{"formula": "Nb3Ge (niobium-germanium)", "sg": "Pm-3m", "xc": "PBEsol+DMFT", "largest local d moment surviving at long times in the paramagnet [Bohr magnetons]": 0.131, "highest instantaneous on-site magnetic moment of the d electrons [Bohr magnetons]": 1.702, "quasiparticle mass renormalisation": 1.118}
{"formula": "Sr3BeN2O", "sg": "P4/mmm", "case": "at the lattice parameters of Ca3BeN2O", "xc": "DFT (PBEsol)", "calculated direct band gap [eV]": 1.025}
{"formula": "Sr2CdO3", "sg": "I4/mmm", "case": "under an applied pressure of 4 GPa", "xc": "r2SCAN meta-GGA", "remark": "without LO-TO splitting", "highest-frequency Γ mode without LO–TO splitting [cm-1]": 502}
{"formula": "Cd5MgSe4Te2", "sg": "P3m1", "xc": "DFT (PBEsol)", "lowest zone-center optical phonon frequency (negative if imaginary) [cm-1]": 19.64, "directionally averaged lattice thermal conductivity κL at 300 K [W/m-K]": 3.090, "basal-plane (⊥ c) lattice thermal conductivity at T = 300 K [W/m-K]": 3.541, "average lattice thermal conductivity of the isotopically pure crystal at 300 K [W/m-K]": 3.146}
{"formula": "Mo2BSi", "sg": "P63/mmc", "xc": "PET-OMat-S (machine-learned potential)", "remark": "without LO-TO splitting", "highest-frequency Γ mode without LO–TO splitting [cm-1]": 606}
{"formula": "NaTl3Br4", "sg": "Cmmm", "xc": "DFT-LDA", "atomic volume [A^3/atom]": 31.8}
{"formula": "PbSe2", "sg": "I4/mcm", "xc": "HSE06 hybrid DFT", "calculated VBM–CBM gap [eV]": 0.27}
{"formula": "AsTe2", "sg": "C2/m", "xc": "HSE12s", "atomic volume [A^3/atom]": 28.8}
{"formula": "SiGe", "sg": "P3m1", "case": "at 6 GPa", "xc": "HLE16", "calculated direct band gap [eV]": 1.323}
{"formula": "Mg2Al2Te4Se", "sg": "P-3m1", "xc": "ωB97X", "calculated VBM–CBM gap [eV]": 5.79}
{"formula": "LaHBr2", "sg": "R3m", "case": "at the lattice parameters of LaHCl2", "xc": "rVV10", "calculated VBM–CBM gap [eV]": 3.30}
{"formula": "AlB2-type titanium diboride", "sg": "P6/mmm", "case": "under biaxial strain of +1.2% in the (10-10) plane", "xc": "HSE06 hybrid DFT", "remark": "without LO-TO splitting", "highest-frequency Γ mode without LO–TO splitting [cm-1]": 922}
{"formula": "K2PdClBr3", "sg": "Amm2", "xc": "r2SCAN+SOC", "ΔEf [eV/atom]": -1.49}
{"formula": "In2Ga2PAs3", "sg": "R3m", "case": "at 1 GPa", "xc": "HSE06 hybrid DFT", "calculated direct band gap [eV]": 0.656}
{"formula": "Cu3Au-type VIr3", "case": "uniaxial strain ∥ [001]: -1.5%", "xc": "SevenNet-l3i5 (machine-learned potential)", "ΔE vs. the undeformed cell [meV atom⁻¹]": 2.665, "longitudinal stress in uniaxial tension (+) or compression (−) [GPa]": -3.935}
{"formula": "MgZn2S3", "sg": "P63mc", "xc": "DFT (PBEsol)", "atomic volume [A^3/atom]": 20.3}
{"formula": "ZnTl2Se4", "sg": "I-4", "xc": "r2SCAN meta-GGA", "lowest zone-center optical phonon frequency (negative if imaginary) [cm-1]": 48.82, "directionally averaged lattice thermal conductivity κL at 300 K [W/m-K]": 2.487, "basal-plane (⊥ c) lattice thermal conductivity at T = 300 K [W/m-K]": 2.508, "c-axis phonon thermal conductivity κph at T = 300 K [W/m-K]": 2.445, "average lattice thermal conductivity of the isotopically pure crystal at 300 K [W/m-K]": 2.509}
{"formula": "Cu2Ga2STe3", "sg": "C2", "case": "ε_biax = +2% in the (001) plane, all other strains zero", "xc": "r2SCAN meta-GGA", "lowest zone-center optical phonon frequency (negative if imaginary) [cm-1]": 65.09}
{"formula": "BiSbOS2", "sg": "P4/nmm", "case": "ε_biax = +3% in the (001) plane, all other strains zero", "xc": "DFT-LDA", "ΔE vs. the undeformed cell [meV atom⁻¹]": 24.23, "half-trace of the in-plane stress tensor (compression negative) [GPa]": 6.128}
{"formula": "MgAl2HfO6", "sg": "R3", "xc": "RPA@r2SCAN", "remark": "doubtful: it includes the strain energy of another functional's geometry", "ΔEf [eV/atom]": -3.38}
{"formula": "K2NaSbS2Se2", "sg": "Fmm2", "xc": "r2SCAN meta-GGA", "static k value": 8.1}
{"formula": "Au4Ag", "sg": "I4/mmm", "xc": "r2SCAN+D4+SOC", "ΔEf [eV/atom]": -0.03}
{"formula": "MoNi2", "sg": "Cmcm", "case": "at the lattice parameters of MoRh2", "xc": "HISS+SOC", "density of electronic states g(E) within roughly 0.2 eV on either side of the Fermi level [states/eV per atom]": 0.585}
{"formula": "KrH2", "sg": "P42/mnm", "xc": "BEEF-vdW", "atomic volume [A^3/atom]": 29.0}
{"formula": "ZrTiNiSi3", "sg": "Amm2", "xc": "r2SCAN meta-GGA", "remark": "without LO-TO splitting", "highest-frequency Γ mode without LO–TO splitting [cm-1]": 410}
{"formula": "Nb3Mo4", "sg": "R-3m", "xc": "r2SCAN meta-GGA", "density [g/cc]": 9.490, "⟨dNN⟩ [Å]": 2.735, "a-axis length [Å]": 4.513, "c lattice constant [Å]": 19.72, "average Nb-site bond length (14 nearest neighbors) [Å]": 2.967}
{"formula": "RbHS", "sg": "Cmcm", "case": "+2% biaxial strain in the (001) plane", "xc": "r2SCAN meta-GGA", "atomic volume [A^3/atom]": 26.7}
{"formula": "HgZn7S6Se2", "sg": "P3m1", "xc": "DD-RSH-CAM", "calculated VBM–CBM gap [eV]": 2.58}
{"formula": "NiPt5Cu4Ga2", "sg": "C2/m", "xc": "r2SCAN meta-GGA", "density of electronic states g(E) within roughly 0.4 eV on either side of the Fermi level [states/eV per atom]": 0.424, "highest zone-center phonon frequency of the computed cell [cm-1]": 236.7, "mixing energy relative to Ni3Cu2Ga and Pt3Cu2Ga in the Cmmm structure [meV atom⁻¹]": -2.561}
{"formula": "MgAg4Sn", "sg": "F-43m", "xc": "rSCAN", "density of electronic states g(E) within roughly 0.2 eV on either side of the Fermi level [states/eV per atom]": 0.165}
{"formula": "LaTiPt2Zn", "sg": "I-4m2", "case": "under biaxial strain of +1.5% in the (100) plane", "xc": "r2SCAN+SOC", "calculated VBM–CBM gap [eV]": 0.00}
{"formula": "Cs2BiF6", "sg": "P-3m1", "xc": "DFT-LDA", "atomic volume [A^3/atom]": 18.4}